Calculated properties

HSE06 predicts that the (100) facet of tetragonal CaAl2Te4 in P4/nbm, No. 125 (8.0 Å film) has a calculated minimum direct band gap of 2.795 eV.
HISS+SOC gives monoclinic BaSn2O3 in C2/c, No. 15 a calculated minimum direct band gap of 2.530 eV and a harmonic mean of the directional hole effective masses of 0.713 m₀.
HISS+SOC gives monoclinic ZrTeS4 in P2/m, No. 10 a calculated minimum direct band gap of 1.680 eV and a harmonic mean of the directional hole effective masses of 0.219 m₀.
LDA predicts that monoclinic Ga2AlB2As5 in Cm, No. 8 has a calculated minimum direct band gap of 0.352 eV.